Calculated properties

We ran LDA on Ir5AuZn6 (space group Immm) and found that its density of states within about 0.4 eV of the Fermi level is 0.542 states/eV per atom.

When a Hf-for-Ti substitution (Hf$_{Ti}$) (next to 6 Al and 6 Ti) in TiAl (titanium monoaluminide) (space group Pmma) (1 out of 16) is calculated with r2SCAN+rVV10, the substitution energy is 0.35 eV.

When Ag3AsS4 (space group Pmn21) is calculated with PBEsol (remark: doubtful: the gap is so narrow that the bands may be inverted), the mean electron effective mass is 0.08 m_e.

We ran r2SCAN+D3(BJ)-ATM on a freestanding sheet of S4 Sn1 Te1 (space group P2/m) (2-layer) and found that its electron affinity is 5.14 eV.

When a Lu-for-Zr substitution (Lu$_{Zr}$) in ZrV$_2$O$_7$ (zirconium pyrovanadate) (space group Pa-3) (1 out of 4) is calculated with PBEsol, the theoretical widest gap near the Fermi level is 2.603 eV and the theoretical gap between filled and empty levels is 0.000 eV. As measured, undoped ZrV2O7 (Pa-3) has an optical gap of 2.05 eV (ceramic, 298 K, UV-vis absorption).

When the (100) surface of TbCo2B2 (space group I4/mmm) (3.5 Å film) is calculated with PET-OMat-S (machine-learned potential) (remark: not the ground state), the surface energy is 2.29 J/m2.

When a neutral Co-on-Sb antisite (Co$_{Sb}$) (next to 2 Co) in Au1 Co3 Sb12 (space group R-3) (relative to the pure elements, supercell of 32 atoms) is calculated with MS-B86bl (remark: doubtful: it includes the strain energy of another functional's geometry), the formation energy is 1.80 eV.

When Pb1 S2 Sn1 (space group Pmmn) is calculated with WC (remark: doubtful: it includes the strain energy of another functional's geometry), the formation energy is -0.51 eV/atom.

When Pd3 V1 (space group P6$_3$/mmc) is calculated with r²SCAN, the net magnetic moment is 0.32 μB/atom.

We ran PBEsol on Ni substituting for Ru (site 3 of 3) in Ru6RhAl7 (space group P4/mmm) (16.7% Ni) and found that its density of states within about 0.4 eV of the Fermi level is 0.608 states/eV per atom.

We ran r²SCAN on Be substituting for Si (site 1 of 2) in kyanite (Al2SiO5) (space group P-1) (1 in 4) and found that its net spin moment of the cell is 2 μB and its largest spin moment on one atom is 0.506 μB.

When Mn1 P1 Rh1(001) (space group Pnma) (slab thickness = 14.0 Å) is calculated with PBEsol+DMFT, the largest lasting moment of a d shell in the paramagnet is 3.580 μB and the largest instantaneous moment of a d shell is 3.720 μB.

When Mg1 O4 V2 (space group I4$_1$/amd) is calculated with PBEsol+DMFT, the largest lasting moment of a d shell in the paramagnet is 1.922 μB and the largest instantaneous moment of a d shell is 2.140 μB.

We ran r2SCAN+rVV10 on a Sn-for-Pb substitution (Sn$_{Pb}$) in Pb2 Sr1 Te3 (space group C2/m) (1 out of 10) and found that its theoretical widest gap near the Fermi level is 1.409 eV and its theoretical gap between filled and empty levels is 1.409 eV.

We ran PBEsol on Al7 Co3 Cu4 (space group P4/mmm) and found that its spin polarisation near the Fermi level is 1.30 % and its largest spin moment on one atom is 0.552 μB.

We ran PBEsol on F6 Hg1 Na1 Rb2 (space group I4/m) and found that its volume is 17.0 Å³/atom.

When the (10-10) surface of Sr3AuIn3Ge2 (space group P-62m) (6.5 Å film) is calculated with r²SCAN, the work function is 3.11 eV.

When Au2 Cu1 Sn4 (space group C2/m) is calculated with HSE06, the volume is 22.8 Å³/atom.

When B4 U1 W1 (space group Cmmm) is calculated with r²SCAN, the density of states within about 0.4 eV of the Fermi level is 0.486 states/eV per atom and the spin polarisation near the Fermi level is 28.06 %.

When C1 Ga1 Ti6(11-20) (space group R-3) (slab thickness = 3.9 Å) is calculated with r²SCAN, the density of states within about 0.2 eV of the Fermi level is 1.062 states/eV per atom.

When a film with its surfaces parallel to the (110) planes of Ag1 Ir2 Mg3 (thickness ≈ 11 Å, indices referred to the ordered cell, Pd substituted for the outermost Ag) is calculated with HISS, the density of states within about 0.2 eV of the Fermi level is 0.242 states/eV per atom.

We ran HISS+SOC on a Tl-for-In substitution (Tl$_{In}$) in Ca3 In1 Na3 P4 (space group P6$_3$mc) (1 out of 4) and found that its theoretical widest gap near the Fermi level is 1.751 eV and its theoretical gap between filled and empty levels is 1.751 eV.

When a sheet of MgTeMoO6 (space group P21212) (2 layers) is calculated with r2SCAN+rVV10, the electron affinity is 4.86 eV.

When Rb4SSe (space group R-3m) is calculated with PBEsol, the elastic constant C33 is 25.27 GPa, the elastic constant C44 is 8.39 GPa, the Poisson's ratio (Hill average) is 0.304, the longitudinal speed of sound in a polycrystal is 2.891 km/s, the transverse speed of sound in a polycrystal is 1.534 km/s and the elastic Debye temperature is 149.6 K.